| Compound | System | Theory | Remark | Energy of molecular adsorption, with negative values meaning bound [eV] |
|---|---|---|---|---|
| OH-terminated amorphous SiO2 (4.1 OH nm⁻²) | Mo(C6H6)2 adsorbed on a full inhibitor layer of bis(dimethylamino)dimethylsilane (bound by SiMe2(NMe2)2 + H* → SiC4H12N* + C2H7N; 2.1 per nm²), simulation cell cross-section 1.45 nm² | optB88-vdW//r2SCAN+rVV10 | not checked against measurements; a structure isn't fully relaxed; one patch of a glass that a learned potential made; the slab has a lower form | -1.00 |
| TiN (100), bare | MoO2Cl2 adsorbed on a full inhibitor layer of aniline (bound by aniline → C6H6N* + ½ H2; 4.5 per nm²), simulation cell cross-section 1.78 nm² | r2SCAN+rVV10 | not checked against measurements; it binds more strongly between the inhibitors; its electronic state is in doubt | -0.41 |
| bare Mo(110) | tricarbonyl(trimethylenemethane)ruthenium adsorbed on a full inhibitor layer of acetic acid (bound by AcOH → C2H3O* + O* + ½ H2; 3.9 per nm²), 1.54 nm² cell | optB88-vdW//r2SCAN+rVV10 | not checked against measurements; the inhibitors move aside, over an unknown barrier | -0.63 |
| OH-terminated amorphous HfO2 (6.7 OH nm⁻²) | tetrakis(dimethylamido)hafnium adsorbed on a full inhibitor layer of pivalic acid (bound by tBuCOOH + OH* → C5H9O2* + H2O; 3.3 per nm²), simulation cell cross-section 1.19 nm² | ωB97M-V//r2SCAN+rVV10 | not checked against measurements; one patch of a glass that a learned potential made | -0.72 |
| bare W(110) surface | tetrakis(tert-butoxo)hafnium adsorbed, simulation cell cross-section 1.48 nm² | r2SCAN+rVV10 | - | -3.39 |
| bare Ru(0001) surface | dichlorobis(cyclopentadienyl)hafnium adsorbed, simulation cell cross-section 1.01 nm² | optB88-vdW//r2SCAN+rVV10 | not checked against measurements | -1.60 |
| amorphous Si3N4, surface groups: 4.3 NH2/nm² + 4.3 NH/nm² | (cyclopentadienyl)tris(dimethylamido)hafnium adsorbed on a full inhibitor layer of butanoic acid (bound by nPrCOOH + NH2* → C4H7O2* + NH3; 4.3 per nm²), simulation cell cross-section 1.16 nm² | HSE06-D3(BJ)//r2SCAN+rVV10 | not checked against measurements; one patch of a glass that a learned potential made; the slab has a lower form | -0.86 |
| OH-terminated amorphous Al2O3 (7.2 OH nm⁻²) | H2 adsorbed on a full inhibitor layer of methanesulfonic acid (bound by MeSO3H + OH* → CH3SO3* + H2O; 3.6 per nm²), simulation cell cross-section 1.11 nm² | rev-vdW-DF2//r2SCAN+rVV10 | r2SCAN+rVV10 missed its lab check on layers' densities and losses; one patch of a glass that a learned potential made; the reference surface relaxed to a lower form; the slab has a lower form | -0.08 |
| hydroxylated ZrO2(-111) in the monoclinic phase, with 4.5 bridging OH/nm² | HfCl4 adsorbed on a full inhibitor layer of butylphosphonic acid (bound by BuPO3H2 + OH* → PC4H10O3* + H2O; 4.5 per nm²), less one molecule per cell,, simulation cell cross-section 1.33 nm² | rev-vdW-DF2//r2SCAN+rVV10 | not checked against measurements; a better pose may have been missed; includes a rearrangement of the surface; the reference layer relaxed to a lower form | -0.42 |
| bare Cu(111) | bis(ethylcyclopentadienyl)ruthenium adsorbed on a full inhibitor layer of pivalic acid (bound by tBuCOOH → C5H9O2* + ½ H2; 3.4 per nm²), less one molecule per cell,, 1.48 nm² cell | rev-vdW-DF2//r2SCAN+rVV10 | not checked against measurements; the inhibitors move aside, over an unknown barrier | -0.39 |